Simulation summary

Within DFT (r2SCAN), Ba$_{2}$GaAl$_{4}$Ge$_{3}$ (P$\bar{4}$m2) is found to have a Drude plasma energy ħΩ_p of 4.99 eV, an rms band velocity at the Fermi level of 8.39 ×10⁵ m/s, a ρ·λ of 18.2 ×10⁻¹⁶ Ω m², a lowest plasma frequency ω$_{p}$ of 1.35 eV, an ω$_{p}$,max of 6.04 eV and a product of resistivity and electron mean free path along the most favourable axis of 12.8 ×10⁻¹⁶ Ω m².
Within DFT (r2SCAN), LiAg$_{2}$Al (Fm$\bar{3}$m) is found to have a Drude plasma energy ħΩ_p of 8.57 eV, an rms band velocity at the Fermi level of 13.0 ×10⁵ m/s and a ρ·λ of 8.76 ×10⁻¹⁶ Ω m².
La$_{5}$Sn$_{3}$C (P6$_{3}$/mcm) was studied in DFT (r2SCAN), where its Drude plasma energy ħΩ_p equals 1.14 eV, its rms band velocity at the Fermi level equals 1.45 ×10⁵ m/s, its ρ·λ equals 61.0 ×10⁻¹⁶ Ω m², its lowest plasma frequency ω$_{p}$ equals 0.83 eV, its ω$_{p}$,max equals 1.60 eV and its product of resistivity and electron mean free path along the most favourable axis equals 33.0 ×10⁻¹⁶ Ω m².
Within DFT (r2SCAN), Fe5CoPt4 (Pmmm) is found to have a Drude plasma energy ħΩ_p of 5.71 eV, an rms band velocity at the Fermi level of 5.44 ×10⁵ m/s, a ρ·λ of 10.9 ×10⁻¹⁶ Ω m², a lowest plasma frequency ω$_{p}$ of 5.20 eV, an ω$_{p}$,max of 6.19 eV and a product of resistivity and electron mean free path along the most favourable axis of 8.42 ×10⁻¹⁶ Ω m².
Within DFT (r2SCAN), Li3Rh2Ga3 (R3m) is found to have a Drude plasma energy ħΩ_p of 5.30 eV, an rms band velocity at the Fermi level of 6.34 ×10⁵ m/s, a ρ·λ of 12.5 ×10⁻¹⁶ Ω m², a lowest plasma frequency ω$_{p}$ of 3.11 eV, an ω$_{p}$,max of 6.11 eV and a product of resistivity and electron mean free path along the most favourable axis of 9.77 ×10⁻¹⁶ Ω m².
Within DFT (r2SCAN), Mg5CuIn4 (P4/mmm) is found to have a Drude plasma energy ħΩ_p of 8.25 eV, an rms band velocity at the Fermi level of 12.5 ×10⁵ m/s, a ρ·λ of 9.54 ×10⁻¹⁶ Ω m², a lowest plasma frequency ω$_{p}$ of 7.40 eV, an ω$_{p}$,max of 8.65 eV and a product of resistivity and electron mean free path along the most favourable axis of 8.90 ×10⁻¹⁶ Ω m².
MnCoPdAl (F$\bar{4}$3m) was studied in DFT (r2SCAN), where its Drude plasma energy ħΩ_p equals 5.71 eV, its rms band velocity at the Fermi level equals 8.53 ×10⁵ m/s, its ρ·λ equals 13.6 ×10⁻¹⁶ Ω m² and its current spin polarisation P equals 96 %.
MoRhSi (Pnma) was studied in DFT (r2SCAN), where its Drude plasma energy ħΩ_p equals 1.57 eV, its rms band velocity at the Fermi level equals 2.33 ×10⁵ m/s, its ρ·λ equals 49.2 ×10⁻¹⁶ Ω m², its lowest plasma frequency ω$_{p}$ equals 1.33 eV, its ω$_{p}$,max equals 1.94 eV and its product of resistivity and electron mean free path along the most favourable axis equals 34.7 ×10⁻¹⁶ Ω m².
Within DFT (r2SCAN), MnNi$_{5}$Rh$_{2}$ (Pbam) is found to have a Drude plasma energy ħΩ_p of 4.63 eV, an rms band velocity at the Fermi level of 3.07 ×10⁵ m/s, a ρ·λ of 9.32 ×10⁻¹⁶ Ω m², a lowest plasma frequency ω$_{p}$ of 4.30 eV, an ω$_{p}$,max of 4.93 eV and a product of resistivity and electron mean free path along the most favourable axis of 7.62 ×10⁻¹⁶ Ω m².
Nb$_{3}$VMn$_{2}$ (P4/mmm) was studied in DFT (r2SCAN), where its Drude plasma energy ħΩ_p equals 5.34 eV, its rms band velocity at the Fermi level equals 5.42 ×10⁵ m/s, its ρ·λ equals 9.90 ×10⁻¹⁶ Ω m², its lowest plasma frequency ω$_{p}$ equals 4.38 eV, its ω$_{p}$,max equals 5.76 eV and its product of resistivity and electron mean free path along the most favourable axis equals 8.59 ×10⁻¹⁶ Ω m².
Within DFT (r2SCAN), Sr$_{2}$PdSn (Amm2) is found to have a Drude plasma energy ħΩ_p of 3.07 eV, an rms band velocity at the Fermi level of 4.39 ×10⁵ m/s, a ρ·λ of 26.1 ×10⁻¹⁶ Ω m², a lowest plasma frequency ω$_{p}$ of 1.70 eV, an ω$_{p}$,max of 4.73 eV and a product of resistivity and electron mean free path along the most favourable axis of 12.6 ×10⁻¹⁶ Ω m².
Within DFT (r2SCAN), La2NiGaSi2 (Imm2) is found to have a Drude plasma energy ħΩ_p of 2.67 eV, an rms band velocity at the Fermi level of 3.47 ×10⁵ m/s, a ρ·λ of 26.0 ×10⁻¹⁶ Ω m², a lowest plasma frequency ω$_{p}$ of 2.22 eV, an ω$_{p}$,max of 3.10 eV and a product of resistivity and electron mean free path along the most favourable axis of 20.3 ×10⁻¹⁶ Ω m².
MgCoRuGe (F$\bar{4}$3m) was studied in DFT (r2SCAN), where its Drude plasma energy ħΩ_p equals 4.69 eV, its rms band velocity at the Fermi level equals 6.28 ×10⁵ m/s and its ρ·λ equals 14.3 ×10⁻¹⁶ Ω m².
Within DFT (r2SCAN), BaMgAg$_{2}$ (Pmmn) is found to have a Drude plasma energy ħΩ_p of 4.14 eV, an rms band velocity at the Fermi level of 5.83 ×10⁵ m/s, a ρ·λ of 18.2 ×10⁻¹⁶ Ω m², a lowest plasma frequency ω$_{p}$ of 2.13 eV, an ω$_{p}$,max of 5.07 eV and a product of resistivity and electron mean free path along the most favourable axis of 12.8 ×10⁻¹⁶ Ω m².
Within DFT (r2SCAN), Zr$_{5}$Si$_{2}$Bi (I4/mcm) is found to have a Drude plasma energy ħΩ_p of 2.42 eV, an rms band velocity at the Fermi level of 2.39 ×10⁵ m/s, a ρ·λ of 22.0 ×10⁻¹⁶ Ω m², a lowest plasma frequency ω$_{p}$ of 2.30 eV, an ω$_{p}$,max of 2.64 eV and a product of resistivity and electron mean free path along the most favourable axis of 17.4 ×10⁻¹⁶ Ω m².
Within DFT (r2SCAN), Zr$_{2}$MoIr (Fm$\bar{3}$m) is found to have a Drude plasma energy ħΩ_p of 5.56 eV, an rms band velocity at the Fermi level of 4.75 ×10⁵ m/s and a ρ·λ of 9.83 ×10⁻¹⁶ Ω m².
CaLaMg$_{4}$ (Imm2) was studied in DFT (r2SCAN), where its Drude plasma energy ħΩ_p equals 3.33 eV, its rms band velocity at the Fermi level equals 3.53 ×10⁵ m/s, its ρ·λ equals 17.1 ×10⁻¹⁶ Ω m², its lowest plasma frequency ω$_{p}$ equals 2.78 eV, its ω$_{p}$,max equals 3.61 eV and its product of resistivity and electron mean free path along the most favourable axis equals 14.6 ×10⁻¹⁶ Ω m².
Fr$_{2}$RaZn$_{3}$F$_{12}$ (R$\bar{3}$m) was studied in DFT (r2SCAN), where its Drude plasma energy ħΩ_p equals 0.98 eV, its rms band velocity at the Fermi level equals 1.66 ×10⁵ m/s, its ρ·λ equals 87.5 ×10⁻¹⁶ Ω m², its lowest plasma frequency ω$_{p}$ equals 0.18 eV, its ω$_{p}$,max equals 1.20 eV and its product of resistivity and electron mean free path along the most favourable axis equals 59.1 ×10⁻¹⁶ Ω m².
Sc2Zr4In3 (C2/m) was studied in DFT (r2SCAN), where its Drude plasma energy ħΩ_p equals 1.46 eV, its rms band velocity at the Fermi level equals 1.60 ×10⁵ m/s, its ρ·λ equals 39.9 ×10⁻¹⁶ Ω m², its lowest plasma frequency ω$_{p}$ equals 1.40 eV, its ω$_{p}$,max equals 1.50 eV and its product of resistivity and electron mean free path along the most favourable axis equals 38.3 ×10⁻¹⁶ Ω m².
Within DFT (r2SCAN), Fe2CoPt3 (Cmmm) is found to have a Drude plasma energy ħΩ_p of 6.03 eV, an rms band velocity at the Fermi level of 5.37 ×10⁵ m/s, a ρ·λ of 9.87 ×10⁻¹⁶ Ω m², a lowest plasma frequency ω$_{p}$ of 5.64 eV, an ω$_{p}$,max of 6.29 eV and a product of resistivity and electron mean free path along the most favourable axis of 8.62 ×10⁻¹⁶ Ω m².
Within DFT (r2SCAN), Dy2ReB6 (Pbam) is found to have a Drude plasma energy ħΩ_p of 2.32 eV, an rms band velocity at the Fermi level of 3.52 ×10⁵ m/s, a ρ·λ of 35.0 ×10⁻¹⁶ Ω m², a lowest plasma frequency ω$_{p}$ of 1.27 eV, an ω$_{p}$,max of 3.31 eV and a product of resistivity and electron mean free path along the most favourable axis of 17.6 ×10⁻¹⁶ Ω m².
MgZrAg$_{2}$ (P4/mmm) was studied in DFT (r2SCAN), where its Drude plasma energy ħΩ_p equals 6.02 eV, its rms band velocity at the Fermi level equals 6.87 ×10⁵ m/s, its ρ·λ equals 10.0 ×10⁻¹⁶ Ω m², its lowest plasma frequency ω$_{p}$ equals 5.23 eV, its ω$_{p}$,max equals 6.38 eV and its product of resistivity and electron mean free path along the most favourable axis equals 9.00 ×10⁻¹⁶ Ω m².
HfNi5Pt6 (Cmmm) was studied in DFT (r2SCAN), where its Drude plasma energy ħΩ_p equals 4.52 eV, its rms band velocity at the Fermi level equals 3.58 ×10⁵ m/s, its ρ·λ equals 10.8 ×10⁻¹⁶ Ω m², its lowest plasma frequency ω$_{p}$ equals 4.17 eV, its ω$_{p}$,max equals 4.74 eV and its product of resistivity and electron mean free path along the most favourable axis equals 10.2 ×10⁻¹⁶ Ω m².
Within DFT (r2SCAN), Sc$_{2}$SiSe (P4/mmm) is found to have a Drude plasma energy ħΩ_p of 2.87 eV, an rms band velocity at the Fermi level of 5.34 ×10⁵ m/s, a ρ·λ of 34.8 ×10⁻¹⁶ Ω m², a lowest plasma frequency ω$_{p}$ of 2.72 eV, an ω$_{p}$,max of 3.15 eV and a product of resistivity and electron mean free path along the most favourable axis of 33.2 ×10⁻¹⁶ Ω m².